Calculated properties

At the PBEsol level, Hf migration by the interstitial mechanism in Si2N2O (space group Cmc21) (path: the lowest for long-range travel along one line, charge +2) (remark: the supercell may bias an open shell's anisotropy; not checked against measurements) shows a lowest principal component of the activation elastic dipole tensor, transition state minus the orientation average of the ground state (positive if the crystal expands) of -2.1 eV, a middle principal value of the elastic dipole difference between the transition state and the orientational average of the ground state, positive for expansion of 4.2 eV and a max. principal value of the migration dipole tensor, transition state minus orientational average of the ground state (> 0 for expansion) of 7.4 eV.
According to PBEsol, aluminum-vacancy-assisted migration of aluminum-site yttrium in θ-Al2O3 (path: the lowest for long-range travel along one line, charge -3) (remark: a rival form or path lies close; not checked against measurements) has a lowest principal component of the activation elastic dipole tensor, transition state minus the orientation average of the ground state (positive if the crystal expands) of -14.4 eV, a middle principal value of the elastic dipole difference between the transition state and the orientational average of the ground state, positive for expansion of 8.3 eV and a max. principal value of the migration dipole tensor, transition state minus orientational average of the ground state (> 0 for expansion) of 22.6 eV.
According to HSE06, migration of the antimony interstitial in alpha-quartz GeO2 (space group P3_121) (path: the lowest for long-range travel along one line, charge +3) (remark: a rival form or path lies close; not checked against measurements) has a lowest principal component of the activation elastic dipole tensor, transition state minus the orientation average of the ground state (positive if the crystal expands) of -2.7 eV, a middle principal value of the elastic dipole difference between the transition state and the orientational average of the ground state, positive for expansion of 1.7 eV and a max. principal value of the migration dipole tensor, transition state minus orientational average of the ground state (> 0 for expansion) of 3.2 eV.
At the HSE06 level, migration of the fluorine interstitial in rhombohedral LaAlO3 (space group R-3c) (path: the lowest for long-range travel within one plane, charge +1) (remark: rough, as the host's stress is far from linear; depends on the cell's size; a rival form or path lies close; not checked against measurements) shows a lowest principal component of the activation elastic dipole tensor, transition state minus the orientation average of the ground state (positive if the crystal expands) of -6.2 eV, a middle principal value of the elastic dipole difference between the transition state and the orientational average of the ground state, positive for expansion of 6.8 eV and a max. principal value of the migration dipole tensor, transition state minus orientational average of the ground state (> 0 for expansion) of 8.0 eV.
According to PBEsol, migration of the helium interstitial in body-centered cubic Nb (path: the lowest for long-range travel) (remark: an unconfirmed saddle; this method missed its lab check) has a lowest principal component of the activation elastic dipole tensor, transition state minus the orientation average of the ground state (positive if the crystal expands) of 0.2 eV, a middle principal value of the elastic dipole difference between the transition state and the orientational average of the ground state, positive for expansion of 0.5 eV and a max. principal value of the migration dipole tensor, transition state minus orientational average of the ground state (> 0 for expansion) of 0.6 eV.
According to HSE06, Ti migration by the interstitial mechanism in zinc-blende AlAs (space group F-43m) (path: the lowest for long-range travel, charge +1) (remark: not checked against measurements) has a lowest principal component of the activation elastic dipole tensor, transition state minus the orientation average of the ground state (positive if the crystal expands) of 2.7 eV, a middle principal value of the elastic dipole difference between the transition state and the orientational average of the ground state, positive for expansion of 7.2 eV and a max. principal value of the migration dipole tensor, transition state minus orientational average of the ground state (> 0 for expansion) of 7.2 eV.
At the r2SCAN level, boron-vacancy-assisted migration of boron-site zirconium in c-BN (path: the lowest for long-range travel, charge -2) (remark: not checked against measurements) shows a lowest principal component of the activation elastic dipole tensor, transition state minus the orientation average of the ground state (positive if the crystal expands) of -22.2 eV, a middle principal value of the elastic dipole difference between the transition state and the orientational average of the ground state, positive for expansion of 6.2 eV and a max. principal value of the migration dipole tensor, transition state minus orientational average of the ground state (> 0 for expansion) of 25.9 eV.
At the HSE06 level, migration of the ruthenium interstitial in zircon (ZrSiO4) (path: the lowest for long-range travel, charge +1) (remark: a change of spin could lower the barrier; a rival form or path lies close; the supercell may bias an open shell's anisotropy; not checked against measurements) shows a lowest principal component of the activation elastic dipole tensor, transition state minus the orientation average of the ground state (positive if the crystal expands) of -2.2 eV, a middle principal value of the elastic dipole difference between the transition state and the orientational average of the ground state, positive for expansion of 4.1 eV and a max. principal value of the migration dipole tensor, transition state minus orientational average of the ground state (> 0 for expansion) of 5.3 eV.
According to PBEsol, beryllium-vacancy-assisted migration of beryllium-site magnesium in wurtzite BeO (space group P6_3mc) (path: the lowest for long-range travel within one plane, charge -2) (remark: a rival form or path lies close; not checked against measurements) has a lowest principal component of the activation elastic dipole tensor, transition state minus the orientation average of the ground state (positive if the crystal expands) of -6.1 eV, a middle principal value of the elastic dipole difference between the transition state and the orientational average of the ground state, positive for expansion of 0.3 eV and a max. principal value of the migration dipole tensor, transition state minus orientational average of the ground state (> 0 for expansion) of 4.8 eV.
At the PBEsol level, migration of the vanadium interstitial in zinc-blende GaAs (path: the lowest for long-range travel, charge +2) (remark: the same calculation in r2SCAN missed its lab check) shows a lowest principal component of the activation elastic dipole tensor, transition state minus the orientation average of the ground state (positive if the crystal expands) of 4.2 eV, a middle principal value of the elastic dipole difference between the transition state and the orientational average of the ground state, positive for expansion of 4.2 eV and a max. principal value of the migration dipole tensor, transition state minus orientational average of the ground state (> 0 for expansion) of 6.0 eV.
According to r2SCAN, oxygen-vacancy-assisted migration of oxygen-site carbon in MgO (space group Fm-3m) (path: the lowest for long-range travel, charge -2) (remark: a rival form or path lies close; not checked against measurements) has a lowest principal component of the activation elastic dipole tensor, transition state minus the orientation average of the ground state (positive if the crystal expands) of -0.6 eV, a middle principal value of the elastic dipole difference between the transition state and the orientational average of the ground state, positive for expansion of 3.2 eV and a max. principal value of the migration dipole tensor, transition state minus orientational average of the ground state (> 0 for expansion) of 23.2 eV.
According to PBEsol, calcium-vacancy-assisted migration of calcium-site aluminum in cubic CaF2 (path: the lowest for long-range travel, charge -1) (remark: a rival form or path lies close; not checked against measurements) has a lowest principal component of the activation elastic dipole tensor, transition state minus the orientation average of the ground state (positive if the crystal expands) of -5.2 eV, a middle principal value of the elastic dipole difference between the transition state and the orientational average of the ground state, positive for expansion of 3.6 eV and a max. principal value of the migration dipole tensor, transition state minus orientational average of the ground state (> 0 for expansion) of 12.8 eV.
At the r2SCAN level, F migration by the interstitial mechanism in zinc-blende CdTe (space group F-43m) (path: the lowest for long-range travel, charge -1) (remark: not checked against measurements) shows a lowest principal component of the activation elastic dipole tensor, transition state minus the orientation average of the ground state (positive if the crystal expands) of -3.0 eV, a middle principal value of the elastic dipole difference between the transition state and the orientational average of the ground state, positive for expansion of -2.1 eV and a max. principal value of the migration dipole tensor, transition state minus orientational average of the ground state (> 0 for expansion) of 2.6 eV.
At the PBEsol level, migration of the helium interstitial in sphalerite (ZnS) (path: the lowest for long-range travel, charge 0) (remark: not checked against measurements) shows a lowest principal component of the activation elastic dipole tensor, transition state minus the orientation average of the ground state (positive if the crystal expands) of -2.0 eV, a middle principal value of the elastic dipole difference between the transition state and the orientational average of the ground state, positive for expansion of 2.8 eV and a max. principal value of the migration dipole tensor, transition state minus orientational average of the ground state (> 0 for expansion) of 2.8 eV.